Simulation summary

1. (011) orthorhombic Cd2 Cs5 Tl11 surface (space group Amm2), Cs-terminated, with Cs and Tl beneath and, on the other side, Cs-terminated, with Tl beneath: r²SCAN averaged surface energy E_surf 0.19 J/m2, average isotropic surface stress (positive = tensile) 0.3 N/m
2. triclinic Cu1 In1 S5 Zn3 (space group P1), V_Cu, 1a site (0, 0, 0), most favorable growth conditions for the defect: r²SCAN with HSE06 band edges defect formation enthalpy with the Fermi energy at midgap 0.11 eV